{"compound": "reaction [Co(H2O)6]²⁺ + C7H4O3²⁻ ⇌ [Co(C7H4O3)(H2O)4] + 2 H2O in aqueous solution", "system": "ligand, in any protonation state: salicylate", "method": "r2SCAN-D4/SMD//B3LYP-D4 with 12 explicit outer waters", "remark": "the same calculation in ωB97M-V/SMD missed its lab check; the method's mean absolute error on like measurements is 2.9 log units", "log₁₀ K_bind (25 °C)": 11.4}
{"compound": "the aqueous equilibrium [Ir(H2O)6]³⁺ + C2H8N2 ⇌ [Ir(C2H8N2)(H2O)4]³⁺ + 2 H2O", "system": "ligand, in any protonation state: ethylenediamine", "method": "DLPNO-CCSD(T)/CBS//B3LYP-D4 plus ωB97M-V/SMD solvation with no outer waters", "remark": "the same calculation in ωB97M-V/SMD missed its lab check; the method's mean absolute error on like measurements is 9.5 log units", "log₁₀ K_bind (25 °C)": 37.6}
{"compound": "binding of CN⁻ to [Fe(CN)2(H2O)4]⁺ in water to form [Fe(CN)3(H2O)3] and H2O", "system": "ligand, in any protonation state: cyanide", "method": "ωB97M-V/SMD//B3LYP-D4 with no outer waters", "remark": "this method missed its lab check; the method's mean absolute error on like measurements is 9.3 log units", "log₁₀ K_bind (25 °C)": 17.6}
{"compound": "aqueous reaction [Pt(H2O)4]2+ + C10H12N2O84- ⇄ [Pt(C10H12N2O8)]2- + 4 H2O", "system": "ligand, in any protonation state: ethylenediaminetetraacetate", "method": "PBE0-D3(BJ)/SMD//B3LYP-D4 with no outer waters", "remark": "the same calculation in ωB97M-V/SMD missed its lab check; the method's mean absolute error on like measurements is 10.0 log units", "log₁₀ K_bind (25 °C)": 61.0}
{"compound": "binding of CH2N5⁻ to [Pb(CH2N5)(H2O)4]⁺ in water to form [Pb(CH2N5)2(H2O)3] and H2O", "system": "ligand, in any protonation state: 5-aminotetrazolate", "method": "PBE0-D3(BJ)/SMD//B3LYP-D4 with 12 explicit outer waters", "remark": "the same calculation in ωB97M-V/SMD missed its lab check; the method's mean absolute error on like measurements is 3.3 log units", "log₁₀ K_bind (25 °C)": -0.4}
{"compound": "formation of [Fe(C2H4NO2)3] and 2 H2O from [Fe(C2H4NO2)2(H2O)2]⁺ and C2H4NO2⁻ in aqueous solution", "system": "ligand, in any protonation state: glycinate", "method": "PBE0-D3(BJ)/SMD//B3LYP-D4 with no outer waters", "remark": "the same calculation in ωB97M-V/SMD missed its lab check; the method's mean absolute error on like measurements is 10.0 log units", "log₁₀ K_bind (25 °C)": 16.9}
{"compound": "the aqueous equilibrium [Au(C3H3O4)(OH)(H2O)2]⁺ + C3H2O4²⁻ ⇌ [Au(C3H2O4)2]⁻ + 3 H2O", "system": "ligand, in any protonation state: malonate", "method": "DLPNO-CCSD(T)/CBS//B3LYP-D4 plus ωB97M-V/SMD solvation with no outer waters", "remark": "the same calculation in ωB97M-V/SMD missed its lab check; the method's mean absolute error on like measurements is 9.5 log units", "log₁₀ K_bind (25 °C)": 30.9}
{"compound": "reaction [Ba(H2O)9]²⁺ + C2H6O7P2²⁻ ⇌ [Ba(C2H6O7P2)(H2O)7] + 2 H2O in aqueous solution", "system": "ligand, in any protonation state: 1-hydroxyethane-1,1-diphosphonate", "method": "PBE0-D3(BJ)/SMD//B3LYP-D4 with 12 explicit outer waters", "remark": "the same calculation in ωB97M-V/SMD missed its lab check; the method's mean absolute error on like measurements is 3.3 log units", "log₁₀ K_bind (25 °C)": 3.8}
{"compound": "aqueous reaction [Fe(H2O)6]2+ + C10H12N2O84- ⇄ [Fe(C10H12N2O8)]2- + 6 H2O", "system": "ligand, in any protonation state: ethylenediaminetetraacetate", "method": "ωB97M-V/C-PCM//B3LYP-D4 with no outer waters", "remark": "the same calculation in ωB97M-V/SMD missed its lab check", "log₁₀ K_bind (25 °C)": 55.6}
{"compound": "[Ge(H2O)4]²⁺ + C2H3O2⁻ = [Ge(C2H4O2)(OH)(H2O)]⁺ + 2 H2O (aqueous)", "system": "ligand, in any protonation state: acetate", "method": "PBE0-D3(BJ)/SMD//B3LYP-D4 with 12 explicit outer waters", "remark": "the same calculation in ωB97M-V/SMD missed its lab check; the method's mean absolute error on like measurements is 3.3 log units; a species may have a lower form", "log₁₀ K_bind (25 °C)": 5.5}
{"compound": "conversion of aqueous [Ce(H3SiO4)(H2O)7]²⁺ to [Ce(H3SiO4)2(H2O)6]⁺ by uptake of H3SiO4⁻ and loss of H2O", "system": "ligand, in any protonation state: silicate", "method": "PBE0-D3(BJ)/SMD//B3LYP-D4 with no outer waters", "remark": "the same calculation in ωB97M-V/SMD missed its lab check; the method's mean absolute error on like measurements is 10.0 log units", "log₁₀ K_bind (25 °C)": 10.2}
{"compound": "ligand exchange reaction [Rh(H2O)6]³⁺ + C3H3N2⁻ → [Rh(C3H4N2)(OH)(H2O)4]²⁺ + H2O in water", "system": "ligand, in any protonation state: imidazole", "method": "PBE0-D3(BJ)/SMD//B3LYP-D4 with 12 explicit outer waters", "remark": "the same calculation in ωB97M-V/SMD missed its lab check; the method's mean absolute error on like measurements is 3.3 log units", "log₁₀ K_bind (25 °C)": 24.6}
{"compound": "anation of [RhCl2(H2O)4]⁺ by Cl⁻ to yield [RhCl3(H2O)3] and H2O in aqueous medium", "method": "LC-ωPBE-D3(BJ)/SMD//B3LYP-D4 with no outer waters", "remark": "the same calculation in ωB97M-V/SMD missed its lab check; the method's mean absolute error on like measurements is 10.4 log units", "log₁₀ K_bind (25 °C)": 10.5}
{"compound": "the aqueous equilibrium [Mn(H2O)6]²⁺ + Br⁻ ⇌ [MnBr(H2O)5]⁺ + H2O", "method": "ωB97M-V/SMD//B3LYP-D4 with 12 explicit outer waters", "remark": "this method missed its lab check; the method's mean absolute error on like measurements is 2.5 log units", "log₁₀ K_bind (25 °C)": -0.1, "standard Gibbs free energy of reaction at 25 °C [kJ/mol]": 0.6}
{"compound": "ligand exchange reaction [V(H2O)6]³⁺ + H3SiO4⁻ → [V(H3SiO4)(H2O)5]²⁺ + H2O in water", "system": "ligand, in any protonation state: silicate", "method": "ωB97M-V/SMD//B3LYP-D4 with no outer waters", "remark": "this method missed its lab check; the method's mean absolute error on like measurements is 9.3 log units", "log₁₀ K_bind (25 °C)": 20.9, "standard Gibbs free energy of reaction at 25 °C [kJ/mol]": -119.3}
{"compound": "ligand substitution reaction [Fe(C6H5N3)(H2O)5]³⁺ + C6H5N3 → [Fe(C6H5N3)2(H2O)4]³⁺ + H2O in water", "system": "ligand, in any protonation state: benzotriazole", "method": "r2SCAN-D4/SMD//B3LYP-D4 with 12 explicit outer waters", "remark": "the same calculation in ωB97M-V/SMD missed its lab check; the method's mean absolute error on like measurements is 2.9 log units", "log₁₀ K_bind (25 °C)": 0.7}
{"compound": "formation of [Y(C2H4O7P2)(H2O)4]⁻ and 4 H2O from aqueous [Y(H2O)8]³⁺ and C2H4O7P2⁴⁻", "system": "ligand, in any protonation state: 1-hydroxyethane-1,1-diphosphonate", "method": "r2SCAN-D4/SMD//B3LYP-D4 with 12 explicit outer waters", "remark": "the same calculation in ωB97M-V/SMD missed its lab check; the method's mean absolute error on like measurements is 2.9 log units", "log₁₀ K_bind (25 °C)": 15.7}
{"compound": "complexation reaction [SnCl2(H2O)] + Cl⁻ ⇌ [SnCl3]⁻ + H2O in aqueous solution", "method": "ωB97M-V/SMD//B3LYP-D4 with 12 explicit outer waters plus a DLPNO-CCSD(T) correction found without them", "remark": "the same calculation in ωB97M-V/SMD missed its lab check; the method's mean absolute error on like measurements is 2.3 log units", "log₁₀ K_bind (25 °C)": 0.7}
{"compound": "the aqueous equilibrium [La(SO4)(H2O)8]⁺ + SO4²⁻ ⇌ [La(SO4)2(H2O)7]⁻ + H2O", "system": "ligand, in any protonation state: sulfate", "method": "r2SCAN-D4/SMD//B3LYP-D4 with no outer waters", "remark": "the same calculation in ωB97M-V/SMD missed its lab check; the method's mean absolute error on like measurements is 10.1 log units", "log₁₀ K_bind (25 °C)": 8.4}
{"compound": "reaction [Rh(H2O)6]³⁺ + C2H4NO2⁻ ⇌ [Rh(C2H4NO2)(H2O)4]²⁺ + 2 H2O in aqueous solution", "system": "ligand, in any protonation state: glycinate", "method": "LC-ωPBE-D3(BJ)/SMD//B3LYP-D4 with no outer waters", "remark": "the same calculation in ωB97M-V/SMD missed its lab check; the method's mean absolute error on like measurements is 10.4 log units", "log₁₀ K_bind (25 °C)": 32.9}
{"compound": "anation of [CuI(H2O)4]⁺ by I⁻ to yield [CuI2(H2O)3] and H2O in aqueous medium", "method": "ωB97M-V/SMD//B3LYP-D4 with no outer waters", "remark": "this method missed its lab check; the method's mean absolute error on like measurements is 9.3 log units", "log₁₀ K_bind (25 °C)": 5.1, "standard Gibbs free energy of reaction at 25 °C [kJ/mol]": -28.9}
{"compound": "aqueous ligand exchange [Sc(H2O)7]³⁺ + C6H4O2²⁻ → [Sc(C6H4O2)(H2O)4]⁺ + 3 H2O", "system": "ligand, in any protonation state: catecholate", "method": "ωB97M-V/SMD//B3LYP-D4 with 12 explicit outer waters plus a DLPNO-CCSD(T) correction found without them", "remark": "the same calculation in ωB97M-V/SMD missed its lab check; the method's mean absolute error on like measurements is 2.3 log units", "log₁₀ K_bind (25 °C)": 21.9}
{"compound": "formation of [Ni(C5H7O2)2(H2O)2] and 2 H2O from [Ni(C5H7O2)(H2O)4]⁺ and C5H7O2⁻ in aqueous solution", "system": "ligand, in any protonation state: acetylacetonate", "method": "ωB97M-V/SMD//B3LYP-D4 with no outer waters", "remark": "this method missed its lab check; the method's mean absolute error on like measurements is 9.3 log units", "log₁₀ K_bind (25 °C)": 12.0, "standard Gibbs free energy of reaction at 25 °C [kJ/mol]": -68.4}
{"compound": "the aqueous equilibrium [Ce(H2O)8]³⁺ + CH4N2O ⇌ [Ce(CH4N2O)(H2O)7]³⁺ + H2O", "system": "ligand, in any protonation state: urea", "method": "LC-ωPBE-D3(BJ)/SMD//B3LYP-D4 with no outer waters", "remark": "the same calculation in ωB97M-V/SMD missed its lab check; the method's mean absolute error on like measurements is 10.4 log units", "log₁₀ K_bind (25 °C)": 0.9}